NaC2N3 (space group Pnma, orthorhombic); r²SCAN+rVV10; calculated bandgap 4.81 eV